{"formula": "In3PtPd2Y3", "sg": "P-62m, No. 189", "xc": "DFT (r2SCAN)", "bulk modulus B [GPa]": 99}
{"formula": "Ti4Sr4O11", "sg": "Pmm2, No. 25", "xc": "r2SCAN+U", "mean Bader atomic volume of strontium [Å^3]": 16.0, "mean Bader atomic volume of titanium [Å^3]": 8.5, "mean Bader atomic volume of oxygen [Å^3]": 13.0}
{"formula": "CuPdHf2", "sg": "P4/mmm, No. 123", "xc": "DFT (r2SCAN)", "unscreened Drude plasma frequency ħω_p [eV]": 4.53, "smallest eigenvalue of the unscreened plasma frequency tensor [eV]": 4.44, "ħω of the lowest plasmon [eV]": 13.50, "plasmonic quality factor −ε1/ε2 at 633 nm": 0.60, "solar absorptance at zero transmittance [%]": 37, "visible light transmittance of a 10 nm film [%]": 38}
{"formula": "YPtCu4", "sg": "F-43m", "xc": "DFT (r2SCAN)", "ratio of absorption cross-section to particle volume for a small sphere suspended in water at wavelengths of 400 to 700 nm [μm²/μm³]": 17, "ratio of absorption cross-section to particle volume for a small sphere suspended in water at wavelengths of 700 to 1350 nm [μm²/μm³]": 7.4}